| Crystal | System | Functional | Result |
|---|---|---|---|
| α-cristobalite SiO2(101) with a single-silanol density of 4.9 nm⁻² | reaction O-AlH2(NEtMe2)* + H2O → O-AlH(OH)(NEtMe2)* + H2 (co-reactant's ligand exchange; following O-H* + AlH3(NEtMe2) → O-AlH2(NEtMe2)* + H2; the grafted Al is bonded to one O of the surface), 1.63 nm² cell | r²SCAN+rVV10 | TS bond length of the new Al-O bond 1.89 Å; TS bond length of the new H-O bond 1.57 Å; H···H distance at the TS (bond formation) 0.88 Å; interatomic O-H distance at the TS for the shorter of two bonds that break 1.02 Å; transition-state O-H bond length, longer of the two bonds broken 1.38 Å; saddle-point distance R(Al···H) of the bond broken in the reaction 1.86 Å |
| clean ZnO(10-10) surface (wurtzite, B4) | reaction AlMe2(OiPr) → AlMe(OiPr)* + Me* (dissociative adsorption), 1.34 nm² cell | r²SCAN+rVV10 | d(Al–O) at the TS (bond formed) 1.73 Å; d(C–Zn) at the TS (bond formed) 2.00 Å; R(Al-C) in the transition-state geometry, bond broken 2.77 Å; lower-bound estimate of the transition structure's imaginary frequency 58 cm^-1 |